Computed values

Calculations on a TiPdSi2(010) slab (space group P2_1/m, monoclinic) (3.5 Å slab) with WC yield a work function of 4.5 eV.
With MACE-MPA-0 (machine-learned potential), we obtain for Zn2CdHg3Te6 (space group Cm, monoclinic) a K0 of 37 GPa.
With GGA-PBE, we obtain for a substitutional tin impurity at the phosphorus site (site 4 of 4) in ordered InP0.8As0.2 (space group R3m, rhombohedral) (25% Sn doping) (remark: doubtful) a total magnetization of the cell of 0.143 Bohr magnetons and a maximum site-projected spin moment of 0.095 Bohr magnetons.
Calculations on NaAu2CdGe2 (space group Imm2) with GGA-PBE (remark: without LO-TO splitting) yield a highest phonon wavenumber at q = 0 (without LO–TO splitting) of 199 cm^-1.
With SevenNet-0+D3(BJ) (machine-learned potential), we obtain for a neutral native arsenic interstitial in In3PAs2 (space group I-4m2, tetragonal) ((001) biaxial strain ε = -1.5%, 30-atom cell, relative to the pure elements) a defect formation enthalpy ΔHf of 2.0 eV.
Calculations on Ti6CN5 (space group Cmmm, orthorhombic) with SevenNet-0 (machine-learned potential) yield an enthalpy of formation of -1.7 eV/atom.
With HSE06@PBE, we obtain for a freestanding sheet of WMo2S6 (space group Cm, monoclinic) (2 monolayers) a calculated E_gap of 1.8 eV.
With LDA, we obtain for a freestanding sheet of Zr2SnPtS8 (space group C2/m, monoclinic) (2 monolayers) an E_vac − E_CBM of 5.6 eV.